clean (001) face of TiSi2 in the C54 structure, C atom (bonded to H, 2 C and Ru; one of 3 alike) of intact adsorbed RuCp2, adsorbate coverage of 0.64 per nm²; r2SCAN ΔSCF on r2SCAN+rVV10 geometries (remark: not checked against measurements; the thin slab distorts; the surface is metastable, as it has a lower form; partly dissociated, with a bond stretched by over 18%; a bond of the surface opens); EB(C 1s) + Φ(adsorbate-free surface) − EB(C 1s, C bonded to H, 2 C and Ru in RuCp2 gas): -2.12 eV; initial-state part of the C 1s shift (relative to C bonded to H, 2 C and Ru in gaseous RuCp2, after adding the adsorbate-free surface's work function): 0.06 eV; final-state (screening) part of the C 1s shift (relative to C bonded to H, 2 C and Ru in gaseous RuCp2, after adding the adsorbate-free surface's work function): -2.18 eV